Computed values

substitutional N on the O site in amorphous In-Zn-O (In:Zn = 1:5), charge 0, with N bonded to Zn at 2.04 Å, Zn at 2.10 Å, In at 2.18 Å, In at 2.34 Å | r2SCAN (remark: a learned potential made the glass) | Bader charge of that N: -1.25 e